According to r2SCAN, CuGaAl6 (space group P4/mmm) has a real relative permittivity (n² − k²) at 633 nm of -37 and an imaginary dielectric function ε$_{2}$(633 nm) of 34.
According to r2SCAN, intermetallic MnNiCuZn (space group F$\bar{4}$3m) has a real relative permittivity (n² − k²) at 633 nm of -5.4 and an imaginary dielectric function ε$_{2}$(633 nm) of 11.
According to r2SCAN, the nickel copper arsenide NiCuAs (space group P4/nmm) has a real relative permittivity (n² − k²) at 633 nm of -4.0 and an imaginary dielectric function ε$_{2}$(633 nm) of 14.
According to r2SCAN, NbIrZn (space group P-62m) has a real relative permittivity (n² − k²) at 633 nm of 11 and an imaginary dielectric function ε$_{2}$(633 nm) of 29.